First-principles data

Calculations on the (110) surface plane of YbCeSe$_{3}$ (space group Cmcm) (7.6 Å film) with PBEsol yield a mean NN distance of 2.760 Å, a film thickness (nucleus to nucleus) of 6.436 Å and a minimum nearest-neighbour distance of 2.728 Å.
With r²SCAN, we obtain for the (010) surface plane of Ta$_{5}$Ru (space group Cmmm) (20.5 Å film) a mean NN distance of 2.756 Å, a film thickness (nucleus to nucleus) of 18.29 Å and a minimum nearest-neighbour distance of 2.672 Å.
Calculations on a (010) thin film of Sc$_{3}$As$_{2}$S (about 8 Å thick, with La for the outermost Sc) with PBEsol yield a mean NN distance of 2.697 Å, an out-of-plane distance between the outermost atoms of 7.679 Å and a nearest-neighbour distance from a substitution site to the rest of the slab of 2.719 Å.
Calculations on the (11$\bar{2}$0) surface plane of Zr$_{2}$AlN (space group R$\bar{3}$m) (4.8 Å film) with r²SCAN yield a mean NN distance of 2.324 Å, a film thickness (nucleus to nucleus) of 3.129 Å and a minimum nearest-neighbour distance of 2.101 Å.
Calculations on the (010) surface plane of Ba$_{6}$PN$_{2}$ (space group C2/m) (6.2 Å film) with r²SCAN yield a mean NN distance of 2.515 Å, a film thickness (nucleus to nucleus) of 6.623 Å and a minimum nearest-neighbour distance of 2.293 Å.
Calculations on the (010) surface plane of PtPdSi (space group Amm2) (3.7 Å film) with r²SCAN yield a mean NN distance of 2.339 Å, a film thickness (nucleus to nucleus) of 2.843 Å and a minimum nearest-neighbour distance of 2.301 Å.
Calculations on the (11$\bar{2}$0) surface plane of Cs$_{5}$CuBi$_{2}$ (space group R$\bar{3}$m) (12.9 Å film) with HSE06 yield a mean NN distance of 3.338 Å, a film thickness (nucleus to nucleus) of 11.06 Å and a minimum nearest-neighbour distance of 2.597 Å.
Calculations on the (110) surface plane of NpSb$_{2}$ (space group Cmce) (8.6 Å film) with PBEsol yield a mean NN distance of 2.996 Å, a film thickness (nucleus to nucleus) of 6.452 Å and a minimum nearest-neighbour distance of 2.934 Å.